cleavage by OH⁻ with N(CH3)4⁺ of the Si–O bond of Si(NH2)2(OH)–OSiH3, a silicon oxynitride cluster, in aqueous medium, extra explicit H2O: 3, etchant: 1 mol/L, preassociated, mechanism: associative
functional: LC-ωPBE-D3(BJ)/SMD//B3LYP-D4
remark: this method missed its lab check
Gibbs free energy of association of the separated reactants into the reactant complex at 25 °C: -1.3 kJ mol⁻¹
ΔG_TS1 relative to the sum of the isolated reactants (Si–O bond making, T = 25 °C): 48.6 kJ mol⁻¹
Gibbs free energy of the intermediate (adduct) relative to the separated reactants at 25 °C: 15.8 kJ mol⁻¹
G_rel(TS2) at 25 °C (Si–O bond rupture, isolated reactants = 0): 41.4 kJ mol⁻¹
free energy of the product complex with respect to the isolated reactants at 25 °C: -2.6 kJ mol⁻¹

diffusion of the pair of substitutional S and a vacancy on Si sites in bulk CoSi2
functional: DFT-PBEsol
remark: the same calculation in r2SCAN missed its lab check
migration energy barrier: 1.86 eV

amorphous indium-zinc oxide (1:3 In:Zn), O atom (bonded to 3 Zn at 1.90 to 1.94 Å), undefected host, quenched structure no. 5
functional: r2SCAN with semicore states
remark: such values missed their lab check; a learned potential made the glass
¹⁷O quadrupolar coupling constant C_Q: 3.49 MHz

zinc-blende GaAs (space group F-43m), (Ga_As + N_As) complex, charge state 0, S = 1, approximately Cs symmetry
functional: DFT-HSE06
remark: the ground state is unsure
summed spin population Σρ(As): 0.67 electrons
summed spin population Σρ(Ga): 1.33 electrons
summed spin population Σρ(N): 0.00 electrons